Calculated properties

## Si2CGe (Pmc2_1), neutral vacant carbon site (site 2 of 2), 32-atom supercell, elemental reference states
PBEsol results
E_f: 0.10 eV

## Ta3VCr2Co2 (I4mm)
HSEsol results
calculated bandgap energy: 0.00 eV